{"formula": "Cd6ZnS7", "sg": "R3, no. 146", "case": "Va_Cd^× defect (site 2 of 2), 28-atom supercell", "xc": "PBE+D3(BJ)", "remark": "doubtful: the moment doesn't fit the electron count, so bands are partly filled on this k-mesh", "net spin magnetisation per cell [Bohr magnetons]": 1.25, "largest single-site spin moment (m_max) [Bohr magnetons]": 0.120}
{"formula": "Li2CaSiO4", "sg": "I-42m, no. 121", "case": "Va_Ca^× defect, 32-atom supercell", "xc": "DFT (PBEsol)", "net spin magnetisation per cell [Bohr magnetons]": 2, "largest single-site spin moment (m_max) [Bohr magnetons]": 0.194}
{"formula": "4H-PbI2", "sg": "P63mc, no. 186", "case": "Bi_Pb defect, 1 of 8 replaced", "xc": "r²SCAN+rVV10", "remark": "doubtful: the moment doesn't fit the electron count, so bands are partly filled on this k-mesh", "net spin magnetisation per cell [Bohr magnetons]": 0.778, "largest single-site spin moment (m_max) [Bohr magnetons]": 0.288}
{"formula": "Mg2HgZnO4", "sg": "Amm2, no. 38", "case": "Va_Mg^× defect, 32-atom supercell", "xc": "r2SCAN meta-GGA", "net spin magnetisation per cell [Bohr magnetons]": 2, "largest single-site spin moment (m_max) [Bohr magnetons]": 0.332}
{"formula": "RbH", "sg": "I4/mmm, no. 139", "case": "Va_Rb^× defect, biaxial ε∥ = -2% on (001), 32 atoms/cell", "xc": "HSE06 hybrid DFT", "remark": "doubtful", "net spin magnetisation per cell [Bohr magnetons]": 1}
{"formula": "wurtzite AlN", "sg": "P63mc", "case": "C substituting for N, 1 in 18", "xc": "PBE+D3(BJ)", "net spin magnetisation per cell [Bohr magnetons]": 1, "largest single-site spin moment (m_max) [Bohr magnetons]": 0.551}
{"formula": "Bi2V2O7Cl", "sg": "P1, no. 1", "case": "pair in the far arrangement", "xc": "LDA+U", "net spin magnetisation per cell [Bohr magnetons]": 2, "largest single-site spin moment (m_max) [Bohr magnetons]": 0.982}
{"formula": "CuAlCr4S8", "sg": "I-4m2, no. 119", "case": "Va_Cr^× defect, 28-atom supercell", "xc": "DFT (PBEsol)", "net spin magnetisation per cell [Bohr magnetons]": 18, "largest single-site spin moment (m_max) [Bohr magnetons]": 2.847}
{"formula": "Sc3GaAlN5", "sg": "Cm, no. 8", "case": "Va_Sc^× defect (site 3 of 3), 30-atom supercell", "xc": "r2SCAN meta-GGA", "remark": "doubtful: the moment doesn't fit the electron count, so bands are partly filled on this k-mesh", "net spin magnetisation per cell [Bohr magnetons]": 1.583, "largest single-site spin moment (m_max) [Bohr magnetons]": 0.563}
{"formula": "AlGaS2Te", "sg": "Imm2, no. 44", "case": "Bi_Te defect (next to 2 Ga), 1 of 6 replaced", "xc": "DFT (PBE)", "net spin magnetisation per cell [Bohr magnetons]": 1, "largest single-site spin moment (m_max) [Bohr magnetons]": 0.754}
{"formula": "Sc3InO6", "sg": "R3, no. 146", "case": "Va_In^× defect, 40-atom supercell", "xc": "DFT (PBE)", "net spin magnetisation per cell [Bohr magnetons]": 2.998, "largest single-site spin moment (m_max) [Bohr magnetons]": 0.453}
{"formula": "La2PbS4", "sg": "I-42d, no. 122", "case": "Sb_Pb defect, 1 of 4 replaced", "xc": "DFT (PBE)", "net spin magnetisation per cell [Bohr magnetons]": 0.998, "largest single-site spin moment (m_max) [Bohr magnetons]": 0.263}